First-principles data

Ti₂SiC MAX phase / r²SCAN / bulk modulus: 174 GPa
Ba4As2Se [I-42d] / r²SCAN / bulk modulus: 32 GPa
ScB₃O₆ [P6₃/m] / r²SCAN / bulk modulus: 30 GPa
La₂KTe₃ [P3̄m1] / r²SCAN / bulk modulus: 33 GPa